With r2SCAN+rVV10 on rev-vdW-DF2 geometries, we obtain for an ordered monolayer of the carboxylic acid C3H6O2 (R-COOH → RCOO* + ½ H2, R = ethyl) on pristine (111) facet of Al (3.63 × 10¹⁴ molecules/cm², 1 per cell) (remark: not checked against measurements) a substrate work function before coating of 4.17 eV.